DFT results

Crystal & Symmetry & System & Functional & V_avg (vs. Li, lower cutoff 1.5 V) [V] & Specific capacity for lithium down to 1.5 V [mAh/g] & Volumetric change when discharged against lithium to a 1.5 V cut-off [%] \\
\hline
trigonal CaF6FeLi & P-31c, trigonal & metal: Li, role: cathode & DFT-r2SCAN & 2.82 & 371 & 4 \\